Calculated properties

RuCo2NiAl2 (space group P3m1, trigonal) was studied in PBEsol, where its volume equals 12 Å3/atom.